Task: estimate the PBE result for HfNbC2 in P4/mmm.
Answer: lowest optical-branch frequency at the BZ center (negative for an imaginary mode) 185.9 cm^-1